Computed values

Task: estimate the PET-OMat-S (machine-learned potential) result for AlGa4As4Sb (Imm2).
Answer: ΔHf -0.3 eV per atom

Q: What does PBE give for Cd2MgO3 (Cm) (remark: doubtful: it includes the strain energy of another functional's geometry)?
A: The ΔHf is -1.4 eV per atom.

Task: estimate the MACE-MPA-0 (machine-learned potential) result for ScTaB4 (Pmmm).
Answer: ΔHf -0.9 eV per atom

Task: estimate the PET-OMat-S+D3(BJ) (machine-learned potential) result for NiClI (R3m).
Answer: ΔHf -0.6 eV per atom

Q: What does PBE give for W2AlCuO8 (C2/c)?
A: The ΔHf is -2.1 eV per atom.

Q: What does LDA give for CoB (Pnma) (remark: doubtful: it includes the strain energy of another functional's geometry)?
A: The ΔHf is -0.5 eV per atom.

Task: estimate the PBE+D3(BJ) result for Mo2S3Se (Pmn2_1).
Answer: ΔHf -0.9 eV per atom

Task: estimate the PBE result for CoRuSi2 (P2_1) (remark: doubtful: it includes the strain energy of another functional's geometry).
Answer: ΔHf -0.5 eV per atom

Task: estimate the PBEsol result for FePdAs2Se2 (P21).
Answer: ΔHf -0.4 eV per atom

Task: estimate the PBE+D3(BJ) result for Sn4S7Se (P3m1).
Answer: ΔHf -0.5 eV per atom

Task: estimate the r2SCAN result for GaAl3Cd2Se8 (C2).
Answer: ΔHf -0.9 eV per atom

Task: estimate the PBEsol result for Cd3ZnP8 (C222).
Answer: ΔHf -0.1 eV per atom